- SrGa<sub>4</sub> (I4/mmm): PBE DOS within ~0.2 eV of E<sub>F</sub> 0.208 states/eV per atom
- TaB, (001) film, about 8 Å thick: PBEsol DOS within ~0.2 eV of E<sub>F</sub> 0.254 states/eV per atom
- AuInO<sub>2</sub> (R-3m), (10-10)-oriented surface, film 4.8 angstroms in thickness: r2SCAN DOS within ~0.2 eV of E<sub>F</sub> 0.932 states/eV per atom
- Pt<sub>2</sub>CuZn (Fm-3m), (110)-oriented surface, film 4.2 angstroms in thickness: PBEsol DOS within ~0.2 eV of E<sub>F</sub> 0.601 states/eV per atom
- niobium diselenide (P6<sub>3</sub>/mmc), 2D slab, thickness of 2 layers: rev-vdW-DF2 DOS within ~0.2 eV of E<sub>F</sub> 0.898 states/eV per atom
- eta-AuSn<sub>4</sub> (Ccce), (001)-oriented surface, film 6.7 angstroms in thickness: rev-vdW-DF2 (remark: doubtful) DOS within ~0.2 eV of E<sub>F</sub> 0.568 states/eV per atom
- CeTe (Pm-3m): r2SCAN+D3(BJ) DOS within ~0.2 eV of E<sub>F</sub> 2.412 states/eV per atom, mean Fermi speed 1.040 10⁵ m/s, spin polarization P close to the Fermi level 89.46 %, largest atomic spin magnetic moment 1.372 μ_B; vs experiment: CeTe (NaCl structure, Fm-3m): ordered moment = 0.2 μB (for Ce)
- IrNiGe<sub>2</sub> (P2<sub>1</sub>/m): PW91 DOS within ~0.2 eV of E<sub>F</sub> 0.314 states/eV per atom